Calculated properties

rVV10 gives RhBr3 in C2/m a volume of 27 Å³ per atom.
GGA-PBEsol predicts that the neutral V(Zn) defect in MnCoPtZn in F-43m, cubic (32-atom cell) has a density of states within about 0.4 eV of the Fermi level of 0.890 states/eV per atom, a spin polarisation near the Fermi level of 22.64 %, a net spin moment of the cell of 32.66 μB and a largest spin moment on one atom of 3.283 μB.
DFT-LDA predicts that In8Ga4Sb9P3 in Fmm2, orthorhombic (remark: doubtful: it includes the strain energy of another functional's geometry) has an energy of mixing from In2GaP3 and In2GaSb3 in the P-4m2 structure of 21.14 meV/atom.
GGA-PBEsol gives the Cd(Pd) defect in SrPdIn in Pnma, orthorhombic (1 in 8) a density of states within about 0.4 eV of the Fermi level of 0.501 states/eV per atom.